Simulation summary

Ni occupying an Al site at the coincidence-site-lattice Σ7 (321)[-111] symmetric tilt boundary in CsCl-type NiAl, antisite areal density 1/0.92 nm⁻²
functional: r²SCAN
remark: not checked against measurements
segregation energy from a substitutional site in bulk NiAl (negative if bound) (most stable site): -0.52 eV